Computed values

Formula  Space group  System  Method  Remark  Average outward movement of the atoms coordinating the defect site [Å]  Maximum displacement of a host atom from its unrelaxed position [Å]
tetragonal magnesium mercury telluride MgHgTe2  P-4m2, #115  neutral Mg vacancy (V_Mg), 32-atom host supercell  DFT (r2SCAN)  -  -0.244  0.245
Ga8P7As  P3m1  neutral Ga vacancy (site 2 of 8), 48-atom cell  DFT (r2SCAN)  -  -0.142  0.152
tetragonal intermetallic Rh5AuIn4  P4/mmm, #123  neutral In vacancy (V_In) (14-fold site), 40-atom host supercell  DFT (r2SCAN)  -  -0.070  0.237
tetragonal intermetallic Y4Rh3Pd  P4/mmm, #123  neutral Rh vacancy (V_Rh) (site 1 of 3), 32-atom host supercell  DFT (r2SCAN)  -  -0.004  0.014
Cd4HgTe5  I-4m2  neutral Hg-on-Cd antisite (site 1 of 2), 30-atom cell  DFT (r2SCAN)  -  0.008  0.009
TaSnPt2Se8  Pm  neutral Se vacancy (site 5 of 8), 24-atom cell  r2SCAN+D3(BJ)  -  -0.021  0.234
Y2Sc3AlN6  C2  neutral Y vacancy (site 1 of 2), 48-atom cell  DFT (r2SCAN)  -  0.107  0.227
rhombohedral cadmium zinc telluride Cd3Zn4Te7  R3m, #160  neutral Cd vacancy (V_Cd) (site 3 of 3), 42-atom host supercell  DFT (r2SCAN)  -  -0.277  0.312
hexagonal intermetallic Ca5Bi3  P63/mcm, #193  neutral Bi vacancy (V_Bi), 32-atom host supercell  DFT (r2SCAN)  -  0.014  0.226
hexagonal C3GeHf4  P63/mmc, #194  neutral Hf vacancy (V_Hf) (3-fold site), 48-atom host supercell  DFT (r2SCAN)  -  0.161  0.167
monoclinic indium gallium nitride InGaN2  Pc, #7  neutral Ga vacancy (V_Ga) (site 1 of 2), 32-atom host supercell  DFT (r2SCAN)  -  0.271  0.440
tetragonal yttrium iron palladium silicide YFePdSi2  I-4m2, #119  neutral Pd vacancy (V_Pd), 25-atom host supercell  DFT (r2SCAN)  -  -0.361  0.377
monoclinic beryllium cadmium zinc sulfide BeCdZn2S4  Cm, #8  neutral Be vacancy (V_Be) (site 2 of 2), 32-atom host supercell  DFT (r2SCAN)  -  0.152  0.311
triclinic MgS7TeZn7  P1, #1  neutral Zn vacancy (V_Zn) (site 6 of 7), 32-atom host supercell  DFT (r2SCAN)  -  0.087  0.256
La2FeAlO6  R-3  neutral Al-on-Fe antisite, 40-atom cell  DFT (r2SCAN)  not the ground state  -0.078  0.115
cubic nickel boride Ni2B  Fm-3m, #225  neutral antisite Ni on the B sublattice (Ni_B), 24-atom host supercell  DFT (r2SCAN)  -  0.145  0.145